Simulation summary

| Formula | System | Method | Remark | Result |
|---|---|---|---|---|
| H/Ge(110) surface, H-covered everywhere but the reaction site | reaction Ga(C2H5)3(g) → Ga(C2H5)2* + C2H5* (dissociative adsorption) at two bonded surface atoms (bare Ge and bare Ge), lateral cell area of 1.36 nm² | transition-state theory on rev-vdW-DF2//r²SCAN+rVV10 | r2SCAN+rVV10 missed its lab check on barriers; a lower path may exist | log k (base 10, s⁻¹) referenced to the adsorbed state, T = 300 °C 10.3; log k (base 10, s⁻¹) referenced to the adsorbed state, T = 400 °C 10.7; log k (base 10, s⁻¹) referenced to the adsorbed state, T = 500 °C 10.9 |
| Si(100)-(2×1), with one Br on each dimer atom | etch step (*Si)2(*SiBr)SiBr + Cl(g) → (*Si)2SiBrCl + *SiBr• (Cl• breaking the Si-Si dimer bond), 1.18 nm² cell | transition-state theory on r²SCAN+rVV10 | this method missed its lab check on barriers; a barrierless path may exist; semilocal DFT tends to lower or remove radicals' barriers | common logarithm of the elementary-step rate constant in s⁻¹ at 25 °C, referenced to the adsorbed state 6.0; common logarithm of the elementary-step rate constant in s⁻¹ at 250 °C, referenced to the adsorbed state 8.8; common logarithm of the elementary-step rate constant in s⁻¹ at 600 °C, referenced to the adsorbed state 10.2 |